{"formula": "wurtzite ZnO", "sg": "P63mc", "case": "N on O's site next to a vacancy of Zn, charge -2, spin 1/2, about Cs symmetry, nucleus: Zn with 1 N at 1.91 Å and 3 O at 1.96 to 2.03 Å, 1.91 Å from the atom with the most spin", "xc": "DD-PBE0 on HSE06 geometries", "remark": "the isotropic part lacks core polarization", "⁶⁷Zn isotropic hyperfine interaction A_iso [MHz]": -30.7, "axial component (A∥ − A_iso)/2 of the ⁶⁷Zn hyperfine tensor [MHz]": 2.80}